DFT results

With r2SCAN+rVV10, we obtain for Ca$_{2}$MgIn$_{2}$As$_{2}$Te$_{2}$ (space group P6$_{3}$/mmc) a formation energy of -1.07 eV per atom.
With DFT-HSE06, we obtain for Ba$_{4}$Sr$_{4}$Ca$_{4}$H$_{5}$F$_{19}$ (space group P-42m) a formation energy of -3.31 eV per atom.